Simulation summary

1. cubic TiIrAl$_3$ [Pm$\bar{3}$m], neutral missing Ir atom, 30 atoms/cell: PBEsol density of states within about 0.4 eV of the Fermi level 0.833 states/eV per atom, spin polarisation near the Fermi level 0.96 %, net spin moment of the cell 0.146 μB, largest spin moment on one atom 0.037 μB
2. orthorhombic molybdenum diphosphide [Cmc2$_1$], Sb incorporated on the Mo sublattice, site fraction 1/12: optB88-vdW density of states within about 0.4 eV of the Fermi level 0.263 states/eV per atom
3. hexagonal ZrNbAlC [P6$_3$mc], Mo incorporated on the Nb sublattice, site fraction 1/8: HSE12s density of states within about 0.4 eV of the Fermi level 0.295 states/eV per atom
4. monoclinic Fe$_3$Co$_2$Ni$_7$ [Pm], Ag incorporated on the Ni sublattice (site 3 of 4), site fraction 1/14: PBEsol density of states within about 0.4 eV of the Fermi level 0.822 states/eV per atom, spin polarisation near the Fermi level -50.76 %, net spin moment of the cell 30.68 μB, largest spin moment on one atom 2.801 μB